We ran PBE on CuGe₂ [I4/mmm] (remark: doubtful: it includes the strain energy of another functional's geometry) and found that its energy relative to the Fmmm structure is 133.7 meV/atom.